Calculated properties

formula  space group  case  method  remark  formation energy per atom [eV atom⁻¹]  observed
SnSi<sub>3</sub>Ge<sub>4</sub>  Cm  -  PET-MAD-S 1.6 (machine-learned potential)  -  0.06  -
CuPt-ordered InAlP2  R3m  -  PBE+D3(BJ)  doubtful: it includes the strain energy of another functional's geometry  -0.37  -
In3GaAlP2As3  Cm  -  PET-OMAD-S (machine-learned potential)  -  -0.27  -
Co2RhIr  Pmm2  -  RPBE  doubtful: it includes the strain energy of another functional's geometry  0.04  -
HfZrTiSiO<sub>8</sub>  Imm2  -  MACE-MPA-0 (machine-learned potential)  -  -3.19  -
greenockite (cadmium(II) sulfide)  -  -  LDA  -  -0.69  formation enthalpy -161.9 kJ/mol (hexagonal)
BaSrRh₄Ge₄  C2/m, No. 12  -  PBEsol  -  -0.78  -
AlIn<sub>3</sub>PAs<sub>3</sub>  Amm2  -  PBEsol  -  -0.25  -
LuYB<sub>8</sub>  Pmc2<sub>1</sub>  -  LDA  doubtful: it includes the strain energy of another functional's geometry  -0.60  -
Ti<sub>2</sub>SnS<sub>3</sub>Se<sub>3</sub>  -  isolated sheet  PBE  -  -0.87  -
GeBiSbSe<sub>4</sub>  R3m  -  r2SCAN+rVV10  -  -0.29  -
zinc-blende indium(III) antimonide  F-43m  -  PBEsol  -  -0.08  formation enthalpy -30.5 kJ/mol (cubic, 298 K)
GaAl<sub>2</sub>Bi<sub>3</sub>  Imm2  -  SevenNet-l3i5 (machine-learned potential)  -  0.06  -
Ga<sub>4</sub>P<sub>3</sub>N  P-43m  -  PET-MAD-S 1.6 (machine-learned potential)  -  -0.39  -
Cd2Zn4S3TeSe2  Cm  -  r²SCAN  -  -0.77  -
TiPdSi<sub>2</sub>  Pmc2<sub>1</sub>  -  PBEsol  -  -0.56  -
Ti<sub>2</sub>AgCu  P4mm  -  PBEsol  -  -0.10  -
ZrSn2S6  -  sheet  WC  doubtful: it includes the strain energy of another functional's geometry  -0.78  -
HfTiSe<sub>2</sub>Te<sub>2</sub>  Pm  -  rev-vdW-DF2  -  -1.00  -
InGaAlAs3  P3m1  -  WC  doubtful: it includes the strain energy of another functional's geometry  -0.30  -
PtCuTeS  I-4m2  -  SevenNet-l3i5 (machine-learned potential)  -  0.03  -
Ge<sub>4</sub>SSe<sub>3</sub>  Pm  -  rev-vdW-DF2  -  -0.28  -
W<sub>6</sub>C<sub>5</sub>  C2/m  -  LDA  doubtful: it includes the strain energy of another functional's geometry  0.07  -
Hf<sub>3</sub>Zr<sub>2</sub>S<sub>10</sub>  C2/m  isolated sheet, 1 monolayer  rev-vdW-DF2  -  -1.66  -